Calculated properties

| formula | symmetry | theory | maximum spin moment within an atomic sphere [Bohr magnetons] |
|---|---|---|---|
| ZrCrIn5 | P4/mmm | r²SCAN | 3.40 |